Calculated properties

1. Pt2Al3 [P-3m1, trigonal], substitutional Nb on the Al site (6-fold site), site fraction 1/18: r2SCAN+D3(BJ) substitution energy 2.60 eV
2. CrRu2Sn [R-3m, rhombohedral], substitutional Cd on the Sn site, site fraction 1/8: r2SCAN substitution energy 2.12 eV
3. D0c Pt3Al, substitutional Ru on the Al site, site fraction 1/8: r2SCAN substitution energy 3.68 eV
4. WSTe [P-6m2, hexagonal], substitutional P on the Te site, site fraction 1/8: rVV10 substitution energy -0.09 eV
5. NiAs-type titanium monosulphide, substitutional Mg on the Ti site, site fraction 1/18: PET-OMat-S (machine-learned potential) substitution energy 1.32 eV
6. TiPt6Sn [P4/mmm, tetragonal], substitutional Pb on the Sn site, site fraction 1/4: r2SCAN+SOC (remark: doubtful: it includes the strain energy of another functional's geometry) substitution energy 1.18 eV
7. InSiTe3 [P-31m, trigonal], substitutional Mg on the In site, site fraction 1/6: HSE06+D3(BJ) (remark: doubtful: it includes the strain energy of another functional's geometry) substitution energy -0.37 eV
8. TiV2Si6 [C222, orthorhombic], substitutional Nb on the vanadium site, site fraction 1/8: WC (remark: doubtful: it includes the strain energy of another functional's geometry) substitution energy -0.16 eV
9. Mg2C (magnesium methanide) [Fm-3m, cubic], substitutional Pd on the Mg site, site fraction 1/32: MACE-MPA-0 (machine-learned potential) substitution energy 0.92 eV
10. Sc3In2Al [P4/mmm], Cd substituting for In, 1 in 8: SevenNet-l3i5 (machine-learned potential) substitution energy 0.32 eV
11. A15 Mo3Ge, substitutional Nb on the Ge site, site fraction 1/8: HSE06 substitution energy 1.39 eV
12. LaCu4Ga [F-43m, cubic], substitutional Au on the Cu site, site fraction 1/16: AM05 (remark: doubtful: it includes the strain energy of another functional's geometry) substitution energy -0.40 eV
13. 2H-tungsten(IV) telluride, substitutional Pt on the W site, site fraction 1/8: LDA (remark: doubtful: it includes the strain energy of another functional's geometry) substitution energy 1.25 eV
14. Nb13Rh3 [Amm2, orthorhombic], substitutional Ag on the Rh site (next to 12 Nb and 2 Rh), site fraction 1/6: PBEsol substitution energy 1.54 eV
15. CaRh6As4 [P-6m2, hexagonal], substitutional Ge on the As site (9-fold site), site fraction 1/12: rev-vdW-DF2 (remark: doubtful: it includes the strain energy of another functional's geometry) substitution energy -0.38 eV
16. Sr2Pd4InAs3 [C222, orthorhombic], substitutional Cd on the Pd site (site 1 of 3), site fraction 1/12: PET-OMat-S (machine-learned potential) substitution energy 0.58 eV
17. Pt2Cu3Al4 [P2/m, monoclinic], substitutional Pd on the Cu site (next to 5 Al, 2 Cu and 3 Pt), site fraction 1/12: PBEsol substitution energy -1.13 eV
18. Bi3Se4 [R-3m, rhombohedral], substitutional Sn on the Bi site (site 2 of 2), site fraction 1/12: rVV10 substitution energy -0.60 eV
19. La2Ru2CGe2 [C2/m, monoclinic], substitutional Ca on the La site, site fraction 1/8: r2SCAN substitution energy 0.71 eV
20. andalusite (Al2SiO5), substitutional Ni on the Al site (6-fold site), site fraction 1/8: PBEsol substitution energy 6.16 eV
21. SrGe2P2 [R-3m, rhombohedral], substitutional S on the P site, site fraction 1/14: r2SCAN (remark: doubtful: it includes the strain energy of another functional's geometry) substitution energy -0.28 eV
22. KTaO3 [Pm-3m], Zr substituting for Ta, 1 in 8: PBEsol substitution energy 1.14 eV
23. S (elemental sulfur) [P3_2, trigonal], Pt substitutional (site 1 of 2), site fraction 1/27: MS0 (remark: doubtful: it includes the strain energy of another functional's geometry) substitution energy 1.39 eV
24. MoPt2Si3 [Pmc2_1, orthorhombic], substitutional Ir on the Pt site (10-fold site), site fraction 1/8: r2SCAN substitution energy -0.06 eV